Task: estimate the DD-r2SCANH result for Fr2SeS2 in Cmc21.
Answer: calculated band-gap energy 3.0 eV

Task: estimate the PET-MAD-S 1.6 (machine-learned potential) result for Ti6Ga2C in P4/mmm (uniaxially strained by -2% along [001]).
Answer: softest optical mode frequency at q = 0 (negative if unstable) 131.3 cm⁻¹

Q: What does DFT-PBEsol give for PbGe2 in P-3m1 (in the SnGe2 lattice)?
A: The density of states within about 0.2 eV of the Fermi energy is 0.138 states/eV per atom.

Task: estimate the r2SCAN+D3(BJ) result for Zr3S2Se4 in P3m1.
Answer: effective mass of electrons 0.56 m_e

Q: What does MACE-MPA-0 (machine-learned potential) give for Au5Pt3 in P4/mmm?
A: The elastic stiffness c44 is 44.00 GPa, the νH is 0.403, the longitudinal acoustic velocity (polycrystalline average) is 3.323 km s⁻¹, the transverse sound velocity vt of the polycrystalline aggregate is 1.340 km s⁻¹ and the Debye temperature from elastic wave velocities is 175.5 K.

Task: estimate the DFT-HSE06 result for TaNbRh2In in Cmcm.
Answer: K0 179 GPa

Task: estimate the PET-MAD-S 1.6 (machine-learned potential) result for InGa4AlNP5 in Cm.
Answer: formation energy from the elements -0.5 eV/atom

Task: estimate the DFT-r2SCAN result for MgTiAuZn in F-43m.
Answer: softest optical mode frequency at q = 0 (negative if unstable) 100.5 cm⁻¹

Task: estimate the PET-OMAD-S (machine-learned potential) result for Li4SrSb2 in R-3m (remark: without LO-TO splitting).
Answer: highest optical phonon frequency at Γ 387 cm⁻¹

Task: estimate the DSH result for RbAgF6 in R-3m (at 1.5 GPa).
Answer: calculated minimum direct band gap 6.523 eV

Task: estimate the HSE06+D3(BJ) result for SiGeS4 in I41/a.
Answer: mean atomic volume 21 A^3/atom

Task: estimate the DFT (LDA) result for La2NiSi in R3m (on the lattice of La2NiGa).
Answer: density of states within about 0.2 eV of the Fermi energy 0.814 states/eV per atom and ⟨vF⟩ 2.781 10⁵ m/s

Q: What does MACE-MPA-0 (machine-learned potential) give for CdGaAsO in R3m?
A: The softest optical mode frequency at q = 0 (negative if unstable) is 50.90 cm⁻¹.

Task: estimate the r2SCAN+D3(BJ) result for CaBiS2Br in C2/m.
Answer: formation energy from the elements -1.5 eV/atom

Task: estimate the DFT-PBEsol result for NiPdAu2In8 in I4/mmm.
Answer: density of states within about 0.4 eV of the Fermi energy 0.366 states/eV per atom, Hill-averaged shear modulus GH 26.49 GPa, Hill-averaged Young's modulus 71.94 GPa, elastic stiffness c11 117.1 GPa, elastic stiffness c12 67.40 GPa and elastic stiffness c13 67.83 GPa

Q: What does DFT-r2SCAN give for SiCO4 in C222_1?
A: The mean atomic volume is 10 A^3/atom.

Task: estimate the rVV10 result for NbV2Au3 in P4/mmm.
Answer: formation energy from the elements 0.1 eV/atom

Task: estimate the PET-OMat-S (machine-learned potential) result for ZrMo2N3 in P4/mmm.
Answer: mean atomic volume 11 A^3/atom

Q: What does vdW-DF-cx give for In2SrF4 in I4/mmm?
A: The effective mass of electrons is 0.44 m_e.

Task: estimate the GFN1-xTB (tight binding) result for TlGa3Al2P6 in P3m1.
Answer: softest optical mode frequency at q = 0 (negative if unstable) 31.47 cm⁻¹

Q: What does DFT-PBEsol give for L12 CoPt3 (+1.5% equibiaxial strain in (001)) (remark: without LO-TO splitting)?
A: The highest optical phonon frequency at Γ is 202 cm⁻¹.

Q: What does DFT-PBEsol give for Na3AuI2 in I4/mmm?
A: The K0 is 18 GPa.

Q: What does PET-OMAD-S (machine-learned potential) give for TiRh2Zn in Fm-3m?
A: The formation energy from the elements is -0.8 eV/atom.

Task: estimate the MACE-MPA-0 (machine-learned potential) result for La2Ni2GeP in P-6m2.
Answer: softest optical mode frequency at q = 0 (negative if unstable) 79.17 cm⁻¹